- Be2GaC (R-3m): r²SCAN energy of formation 0.0 eV/atom
- MgSi4C4 (P-3m1): r2SCAN+rVV10 net moment 0.0 μB/atom
- rhombohedral YFe3IrAs12 (#148): r²SCAN volume 17 Å³/atom
- B6C (C2/m), start: HSE06: G0W0@HSE06 with spin-orbit coupling margin of the class by G0W0 0.62 eV, inversion energy by G0W0 (negative if inverted) 0.62 eV
- LiO2 (P4/mbm): r2SCAN, harmonic lowest optical phonon at Γ (negative if imaginary) by r2SCAN -30 cm⁻¹, highest phonon at Γ without the LO shift by r2SCAN 1230 cm⁻¹, lowest phonon among the waves that double the cell (negative if imaginary) by r2SCAN 40 cm⁻¹, most imaginary phonon (negative, or 0 if there is none) by r2SCAN -30 cm⁻¹, top of the phonon spectrum by r2SCAN 1230 cm⁻¹
- BaCaMgTe3 (Pnma): r²SCAN net moment 0.0 μB/atom
- SnSe2 (I-42d): r2SCAN+rVV10 net moment 0.0 μB/atom
- orthorhombic Ba2ZnSe3 (#62), temperature: 300, bands: hse06, carriers: holes, doping: 19: strained cells' stresses (r2SCAN+rVV10) longitudinal modulus, as AMSET was given it 75 GPa
- Ga3Al7Se15 (Cc): r²SCAN shear modulus 23 GPa, Young's modulus 57 GPa
- monoclinic PtVB5P6O26 (#3): r²SCAN energy of formation -2.3 eV/atom
- HgSe4 (P3121): r2SCAN+rVV10 net moment 0.0 μB/atom
- cubic NiBe3 (#225), spin-orbit: if heavy: r2SCAN with the coupling to phonons Sommerfeld coefficient γ in r2SCAN, with any correction for spin-orbit coupling 4.04 mJ/(mol K²)
- monoclinic Ag2NiO3(1 3 -1) surface (#8), without spin polarization: r²SCAN (remark: may be polar) surface energy 0.6 J/m2
- LiSr6Al6SbO18 (R-3): r²SCAN density 4.14 g/cm³, energy above competing phases 48 meV/atom, cohesive energy 5.77 eV/atom
- orthorhombic Ta8MoGa2Ge(0 1 0) surface (#66): r²SCAN work function 4.4 eV
- orthorhombic Na2NiF4(0 1 0) surface (#55): r²SCAN surface energy 0.7 J/m2